Calculated properties

Q: What does transition-state theory on optB88-vdW//r2SCAN+rVV10 give for bis(2,4-dimethylpentadienyl)ruthenium adsorbed on pristine Ru(0001) (1.01 nm² surface unit cell, gas-phase pressure of 10 Pa) (remark: not checked against measurements; crowded by its periodic images; the adsorbed molecule has a nearly broken bond)?
A: The log10 of the equilibrium fractional coverage by the intact molecule, ignoring reactions (250 °C) is 0.0.

Q: What does RPBE give for the Σ19 (331)[1-10] symmetric tilt grain boundary in fcc Rh (remark: not checked against measurements)?
A: The work of separation is 2.99 J/m².

Task: estimate the ωB97M-V without VV10//ωB97X-D3(BJ) result for gaseous MoFCl4 (name: tetrachlorofluoromolybdenum) (remark: not checked against measurements).
Answer: mean static electronic polarizability 16.1 Å³

Q: What does transition-state theory on RPBE//r2SCAN+rVV10 give for the reaction O-Si(SiCl3)Cl2* + H → O-Si(SiCl3)Cl* + HCl (ligand's removal by a hydrogen atom; following O-H* + Si2Cl6 → O-Si(SiCl3)Cl2* + HCl; the grafted Si is bonded to one O of the surface; SiCl3 = trichlorosilyl) on α-cristobalite SiO<sub>2</sub>(101) with 4.9 single Si-OH groups per nm² (1.63 nm² surface cell) (remark: not checked against measurements)?
A: The log10 of the rate of crossing the barrier in s⁻¹ (from the gas at 1 Torr, per free site, 100 °C) is -1.0, the log10 of the rate of crossing the barrier in s⁻¹ (from the gas at 1 Torr, per free site, 200 °C) is 0.4, the log10 of the rate of crossing the barrier in s⁻¹ (from the gas at 1 Torr, per free site, 300 °C) is 1.3 and the log10 of the rate of crossing the barrier in s⁻¹ (from the gas at 1 Torr, per free site, 400 °C) is 1.9.

Q: What does rev-vdW-DF2 give for the CH<sub>3</sub>NH adsorbate on the Si/Ti-terminated Ti<sub>5</sub>Si<sub>3</sub>(0001) facet (remark: the program warned about an electronic state)?
A: The shortest bond from adsorbate C to surface Ti is 2.55 Å, the shortest bond from adsorbate H to surface Ti is 2.06 Å, the shortest bond from adsorbate N to surface Ti is 2.13 Å, the longest C-H bond length within the adsorbate is 1.13 Å, the C-N bond length within the adsorbate is 1.48 Å and the N-H bond length within the adsorbate is 1.04 Å.

Q: What does r2SCAN+rVV10//rev-vdW-DF2 give for the reaction CH3CH2OH* → CH2CH2OH* + H* on Ir(111) precovered with 11.6 F per nm² (1.03 nm² cell) (remark: not checked against measurements)?
A: The reaction energy (each species adsorbed separately) is -0.18 eV.

Task: estimate the ωB97M-V//PBE0-D3(BJ) result for the gas-phase reaction Zn(iPr-amd)2 → Zn(iPr-amd) + iPr-amd (iPr-amd: N,N'-diisopropylacetamidinato) (remark: not checked against measurements).
Answer: bond dissociation enthalpy at 298 K 377.7 kJ/mol, Gibbs energy of reaction at 298 K and 1 bar 313 kJ/mol, Gibbs energy of reaction at 500 K and 1 bar 266 kJ/mol and Gibbs energy of reaction at 700 K and 1 bar 218 kJ/mol

Task: estimate the r2SCAN+rVV10 result for molybdenum-doped monoclinic ZrO<sub>2</sub>, S.G. P21/c, cation-site fractions 6.25% Mo and 3.12% compensating vacancies (relaxed lattice parameters and positions (zero stress), one Zr<sub>29</sub>Mo<sub>2</sub>O<sub>64</sub> SQS, no configurational averaging) (remark: not checked against measurements).
Answer: calculated band gap (counting any defect levels) 2.2 eV

Task: estimate the r2SCAN-D4//ωB97X-D3(BJ) result for the gas-phase dissociative electron attachment e⁻ + Hf(NMe2)3(NEtMe) → Hf(NMe2)3⁻ + NEtMe (remark: not checked against measurements).
Answer: thermochemical threshold energy at 0 K 3.76 eV

Task: estimate the scalar-relativistic r2SCAN result for the H–W pair (neutral atoms, isolated) (interaction energy as a fraction of the bare internuclear repulsion, lowest state identified) (remark: not checked against measurements).
Answer: screening function (0.07 Å apart) 0.531, screening function (0.1 Å apart) 0.433, screening function (0.125 Å apart) 0.371, screening function (0.15 Å apart) 0.319, screening function (0.2 Å apart) 0.237 and screening function (0.25 Å apart) 0.180

Q: What does rev-vdW-DF2 give for an ordered monolayer of the carboxylic acid C9H18O2 (R-COOH → RCOO* + H*, R = octyl, H* on a surface anion) on pristine (001) facet of monoclinic-phase HfO<sub>2</sub> (surface density 3.79 molecules per nm², 1 in each cell) (remark: this kind of calculation missed its lab check; such tilts were far too large; includes a rearrangement of the surface)?
A: The tilt of the tails from the surface normal is 50 degrees.

Task: estimate the CCSD(T)//ωB97X-D3(BJ) result for dissociative electron attachment to gas-phase VOF<sub>3</sub> yielding VOF<sub>2</sub>⁻ + F (remark: not checked against measurements; some of this molecule's thresholds have a large triples correction).
Answer: thermochemical threshold energy at 0 K 3.04 eV

Q: What does r2SCAN+rVV10 give for a surface Cu atom (bonded to O; 2.8 Å below the adsorbate-free surface's top heavy atom) beside the adsorbed product of the step HfCl4 → HfCl3* + Cl* on clean Cu<sub>2</sub>O(111) (adsorbed at a surface density of 0.81 × 10¹⁴ per cm²) (remark: another termination may be more stable; the surface is metastable, as it has a lower form; the product may have lower forms)?
A: The bond length Cu-O is 1.92 Å.

Task: estimate the PBE0-D3(BJ)/SMD//B3LYP-D4 result for the silicon nitride wet-etch step in which water, aided by H<sub>3</sub>PO<sub>4</sub>, cleaves the Si-N bond of the model cluster Si(OH)<sub>2</sub>F-NHSiH<sub>3</sub> in aqueous solution (microsolvated by 3 extra waters, 1 mol/L etchant, associative route) (remark: this method missed its lab check; in ωB97M-V/SMD it lies below a neighboring minimum, so is no barrier from that side).
Answer: Gibbs energy of the third transition state relative to the separated reactants (H transfer, 25 °C) 28.7 kJ/mol

Task: estimate the DD-PBE0 result for an O vacancy holding one H in amorphous Ga-Zn oxide (Ga:Zn = 5:1) (E<sub>F</sub> = E<sub>CBM</sub>, μ referenced to ½O<sub>2</sub> and ½H<sub>2</sub>) (remark: a learned potential made the glass; not checked against measurements).
Answer: standard deviation over sites of the formation energy (charge +1) 0.42 eV and standard deviation over sites of the formation energy (charge -1) 0.43 eV

Q: What does a collision-limit estimate on ωB97M-V//PBE0-D3(BJ) give for the gas-phase reaction GaI3 → GaI2 + I (remark: not checked against measurements)?
A: The log10 of an upper bound on the high-pressure rate constant in s⁻¹ (200 °C) is -10.7, the log10 of an upper bound on the high-pressure rate constant in s⁻¹ (300 °C) is -5.8 and the log10 of an upper bound on the high-pressure rate constant in s⁻¹ (400 °C) is -2.4.

Task: estimate the scalar-relativistic Hartree-Fock result for the P–As pair (neutral atoms, isolated) (lowest state found, referenced to the free atoms) (remark: not checked against measurements).
Answer: interaction energy (1.1 Å apart) 56.16 eV, interaction energy (1.2 Å apart) 36.67 eV, interaction energy (1.3 Å apart) 22.99 eV, interaction energy (1.4 Å apart) 13.58 eV, interaction energy (1.5 Å apart) 7.305 eV and interaction energy (1.6 Å apart) 3.299 eV

Q: What does rev-vdW-DF2 give for the Langmuir–Hinshelwood reaction NH<sub>3</sub>* + O* → NH<sub>2</sub>* + OH* on the Si termination of IrSi(011) (axis convention b < a < c) (remark: this method missed its lab check; a lower minimum lies just before the saddle; the saddle is mainly another motion than the bond's breaking; the top lies below the separated reactants or products)?
A: The activation barrier from the separately adsorbed reactants is -0.37 eV.

Task: estimate the r2SCAN+rVV10 result for wurtzite-type Ga<sub>0.75</sub>Sc<sub>0.25</sub>N with lutetium substituted on 8.33% of the cation sites (relaxed lattice parameters and positions (zero stress), one Ga<sub>32</sub>Sc<sub>12</sub>Lu<sub>4</sub>N<sub>48</sub> SQS, no configurational averaging) (remark: this method missed its lab check).
Answer: optical permittivity perpendicular to c 5.78 and optical permittivity along c 5.93

Q: What does ωB97M-V//ωB97X-D3(BJ) give for gaseous WBr4⁻ (anion of: tungsten tetrabromide)?
A: The ground-state spin multiplicity is 4.

Task: estimate the a collision-limit estimate on ωB97M-V//PBE0-D3(BJ) with Lindemann falloff result for the gas-phase reaction HCN → CN + H (remark: not checked against measurements; unsure, as CCSD(T) disagrees).
Answer: log10 of an upper bound on the rate constant in s⁻¹ (300 °C, in 100 Pa of N2) -39.7

Q: What does r2SCAN with HSE06 band edges give for Al at an interstitial site (Al<sub>i</sub>) in GaInO<sub>4</sub>Zn in R3m (chemical potentials referenced to the elemental phases) (remark: a lower state may be missing; the guest may have taken a host atom's site; an unsure finite-size correction; not checked against measurements)?
A: The formation energy with Fermi level in mid gap is -4.38 eV and the most stable charge with Fermi level in mid gap is 3 e.

Task: estimate the LAK ΔSCF on r2SCAN geometries result for an O atom (neighbours Zn at 1.95 Å (which has 5 O), In at 2.02 Å (5 O), In at 2.34 Å (6 O); 1.89 Å from the defect) at an O vacancy (charge +2; the missing O was bonded to 3 In and 1 Ga; nearest metals In at 2.1 Å, In at 2.5 Å, In at 2.5 Å, Ga at 2.8 Å and Ga at 3.7 Å) in amorphous In-Ga-Zn oxide (In:Ga:Zn = 3:2:1) (remark: not checked against measurements; a learned potential made the glass; without the cell's charged background, about 0.2 eV higher per unit of positive charge).
Answer: core-level O 1s binding-energy shift (relative to its element's mean in the defect-free film) -0.65 eV

Task: estimate the r2SCAN on r2SCAN+rVV10 geometries result for a C atom (in C4H10AlO; bonded to 3 H and Al) of reacted AlMe2(OiPr) (split into C4H10AlO (on Si) and CH3 (on Si)) on adsorbate-free Si(100) with buckled Si-Si dimers in a p(2×2) arrangement (adsorbed at a surface density of 0.85 × 10¹⁴ per cm²) (remark: other products may be lower).
Answer: Bader charge of C (ground state) -0.81 e, Bader charge of C (with the core hole, counting its charge) -1.44 e and adsorbate's gain of Bader electrons with the core hole (which overstates the charge transfer) 0.32

Q: What does PBEsol + Boltzmann transport with a constant mean free path give for Ni<sub>2</sub>Sc in Fd-3m (r2SCAN-optimized geometry) (remark: the same calculation in r2SCAN missed its lab check)?
A: The apparent carrier density from the size of the mean Hall coefficient at 295 K is 7.97 ×10²² cm⁻³ and the Hall mobility at 295 K per nm of mean free path is 0.542 cm²/(V s).

Q: What does RPBE//rev-vdW-DF2 give for SiIN(CH<sub>3</sub>)<sub>2</sub>* dissociation to N(CH<sub>3</sub>)<sub>2</sub>* and SiI* on the Si termination of ZrSi<sub>2</sub>(021) (c < a < b setting) (remark: not checked against measurements)?
A: The reaction energy (each species adsorbed separately) is -0.66 eV.

Q: What does r2SCAN+rVV10 give for the reaction CH3Cl(g) → CH3* + Cl* (dissociative adsorption; CH3 goes to the C atom and Cl to the Si atom) at an atom of a step's edge and a top atom bonded to it (bare C and bare Si) on H-covered 4H-SiC(0001) with bilayer steps, apart from the reacting sites (2.62 nm² surface cell) (remark: not checked against measurements)?
A: The adsorption energy before reaction (negative if bound) is -0.84 eV and the reaction energy (from the separated reactants to the product) is -3.74 eV.

Task: estimate the a collision-limit estimate on PBE0-D3(BJ) result for the gas-phase reaction BiMe2(tBu) → BiMe2 + tBu (remark: not checked against measurements).
Answer: log10 of an upper bound on the high-pressure rate constant in s⁻¹ (200 °C) 1.0, log10 of an upper bound on the high-pressure rate constant in s⁻¹ (300 °C) 4.3 and log10 of an upper bound on the high-pressure rate constant in s⁻¹ (400 °C) 6.5

Task: estimate the ωB97M-V//ωB97X-D3(BJ) result for the gas-phase dissociative electron attachment e⁻ + (SiMeCl2)2 → CH3SiClSiCl2CH3⁻ + Cl (parent molecule: 1,1,2,2-tetrachloro-1,2-dimethyldisilane) (remark: not checked against measurements).
Answer: thermochemical threshold energy at 0 K 2.39 eV

Q: What does LAK give for an N vacancy in a stack of orthorhombic Hf0.5Zr0.5O2 between TiN(111) electrodes (3.5 Å into the electrode, measured from interface 1, bonded to 6×Ti, 6.3×10¹³/cm²) (remark: one site in one model; not checked against measurements)?
A: The formation energy at the electrode's Fermi level (against N2 molecules) is 2.94 eV.

Q: What does r2SCAN+rVV10//rev-vdW-DF2 give for the reaction Al(C2H5)3* + CuCl* → Al(C2H5)3Cl* + Cu* on Al-terminated θ-CuAl2(001) (remark: this method puts whole depositions too far uphill; the surface itself rearranges)?
A: The reaction energy (each species adsorbed separately) is 0.03 eV.

Q: What does PBEsol + non-self-consistent spin-orbit coupling on rescaled r2SCAN geometries give for a free-standing 1.16 nm thick (100) film of Nb in Im-3m (7 atomic layers, 300 K, current along [001]) (remark: not checked against measurements)?
A: The ballistic conductance per width (Fermi level shifted by -0.2 eV) is 19.0 G₀/nm, the ballistic conductance per width (Fermi level shifted by -0.1 eV) is 19.4 G₀/nm, the ballistic conductance per width (Fermi level shifted by +0.1 eV) is 15.1 G₀/nm and the ballistic conductance per width (Fermi level shifted by +0.2 eV) is 15.0 G₀/nm.